* Sr2CrSbO6 in C2/m, No. 12: r2SCAN+U net spin moment 0.00 μB/atom
* ScNiGa in Imm2, No. 44, ISPIN = 1: GGA-PBE formation enthalpy -0.61 eV per atom
* BaNi2Ge2O8 in P-1, No. 2: r2SCAN+U maximum local moment m_max 1.00 μB, saturation magnetisation μ_0M_s 0.00 T
* Fe3ScO6 in P-1, No. 2: r2SCAN+U formation enthalpy -2.21 eV per atom
* Ni2ZrSb in P63/mmc, No. 194: r²SCAN G-modulus 68 GPa, Young modulus 178 GPa
* Y2Co15Ni2 in C2/m, No. 12: r²SCAN maximum local moment m_max 1.96 μB, saturation magnetisation μ_0M_s 1.28 T, absolute DOS spin polarization at E_F 66 %, energy of the lowest non-ferromagnetic order relative to the ferromagnetic state 100 meV per magnetic atom
* Na6MgTiO4(N3)4 in P2/m, No. 10: r2SCANh formation enthalpy -0.92 eV per atom
* Cs2NaBiCl6 in Fm-3m, No. 225: HSEsol net spin moment 0.00 μB/atom